Simulation summary

Calculations on Ga2VO4 [No. 74] (element: V) with PBEsol+U+V (U and V by linear response) yield a maximum local magnetic moment (PBEsol+U+V) of 2.22 μB.